Compound; Space group; Functional; Result
MnAu6Al2; C2/m; DFT-r2SCAN; "magnitude of the Al quadrupole coupling constant 2.58 MHz; highest Al NQR frequency 0.705 MHz"
SrPd2Cu3; P6/mmm; DFT-r2SCAN; "magnitude of the Pd quadrupole coupling constant 96.4 MHz; highest Pd NQR frequency 28.9 MHz; V_zz at the Cu nucleus 5.20 ×10²¹ V/m²; copper electric field gradient (EFG) asymmetry parameter 0.34; magnitude of the Cu quadrupole coupling constant 27.6 MHz; highest Cu NQR frequency 14.1 MHz"
Y2SnAs; R-3m; r2SCAN+rVV10; "magnitude of the As quadrupole coupling constant 0.825 MHz; highest As NQR frequency 0.413 MHz"
BaPdSnSi2; I4mm; DFT-r2SCAN; "magnitude of the Pd quadrupole coupling constant 17.6 MHz; highest Pd NQR frequency 5.28 MHz; V_zz at the Sn nucleus -5.89 ×10²¹ V/m²; tin electric field gradient (EFG) asymmetry parameter 0.00; V_zz at the Si nucleus 4.14 ×10²¹ V/m²; silicon electric field gradient (EFG) asymmetry parameter 0.25"
hafnium trichloride; P63/mcm; r2SCAN+rVV10; "magnitude of the Cl quadrupole coupling constant 9.69 MHz; highest Cl NQR frequency 4.99 MHz"
Au2CuGe; P4/mmm; DFT-r2SCAN; "magnitude of the Ge quadrupole coupling constant 22.7 MHz; highest Ge NQR frequency 3.78 MHz"
SrCo2B2; I4/mmm; DFT-r2SCAN; "magnitude of the Co quadrupole coupling constant 21.3 MHz; highest Co NQR frequency 4.56 MHz; V_zz at the B nucleus 1.13 ×10²¹ V/m²; boron electric field gradient (EFG) asymmetry parameter 0.00; magnitude of the B quadrupole coupling constant 1.11 MHz; highest B NQR frequency 0.556 MHz"
TlAgS; Pnma; DFT-r2SCAN; "magnitude of the S quadrupole coupling constant 8.66 MHz; highest S NQR frequency 4.39 MHz"
ZrTi2Co9; R-3m; DFT-r2SCAN; "magnitude of the Ti quadrupole coupling constant 8.32 MHz; highest Ti NQR frequency 1.78 MHz"
Zr2Pt9Zn; P4/mmm; DFT-r2SCAN; "magnitude of the Zn quadrupole coupling constant 1.28 MHz; highest Zn NQR frequency 0.384 MHz"
TiTaInC; P-3m1; DFT-r2SCAN; "magnitude of the Ta quadrupole coupling constant 720 MHz; highest Ta NQR frequency 154 MHz; V_zz at the In nucleus -21.6 ×10²¹ V/m²; indium electric field gradient (EFG) asymmetry parameter 0.00; magnitude of the In quadrupole coupling constant 402 MHz; highest In NQR frequency 67.1 MHz"
TiZnAl; P-6m2; DFT-r2SCAN; "magnitude of the Zn quadrupole coupling constant 10.4 MHz; highest Zn NQR frequency 3.12 MHz; V_zz at the Al nucleus 1.63 ×10²¹ V/m²; aluminum electric field gradient (EFG) asymmetry parameter 0.00; magnitude of the Al quadrupole coupling constant 5.79 MHz; highest Al NQR frequency 1.74 MHz"